Computed values

cubic ZnGa₂O₄(100)/tetragonal ZnSnP₂(100) junction / r2SCAN+rVV10 with HSE06 band edges / valence band offset ΔEv (positive if lower in ZnSnP₂): -2.53 eV / conduction band offset ΔEc (positive if lower in ZnSnP₂): 0.18 eV